Calculated properties

Within GGA-PBEsol, Cu4 Ga2 Y1 in I4/mmm, #139 (remark: doubtful: two programs disagree under PBEsol) is found to have an extinction coefficient at 589 nm of 3.497.
SrOsO3 in C2/m was studied in HSE06 (remark: doubtful), where its calculated electronic band gap equals 0.35 eV.
Within LDA, Ag1 Mg3 Rh1 Y3 Zn1 in P6̄, #174 is found to have a density of states within about 0.4 eV of the Fermi energy of 0.740 states/eV per atom.
Within HSE06, a neutral Al-on-Sb antisite (site 2 of 3) in GaAl5As3Sb3 in Pm (48-atom cell, from the pure elements) is found to have a ΔE_f of 2.83 eV.
Within GGA-PBEsol, a neutral Ga vacancy (V_Ga) (5-fold site) in Ba1 Ga3 Si1 in I4mm, #107 (45-atom cell, from the pure elements) is found to have a ΔE_f of 1.29 eV.
Cu1 La1 Mg1 Zn1 in F4̄3m, #216 was studied in GGA-PBEsol, where its bulk modulus B equals 63 GPa.
The (11-20) surface of ScIn3GaN5 in R3m (3.4 Å film) was studied in HISS, where its calculated electronic band gap equals 2.61 eV.
Within GGA-PBEsol, the (11-20) surface of FeCo3Ni2 in P3m1 (6.1 Å film) is found to have a mean NN distance of 2.363 angstrom, a z_max − z_min of the slab's atomic positions of 4.994 angstrom and a min. internuclear distance of 2.324 angstrom.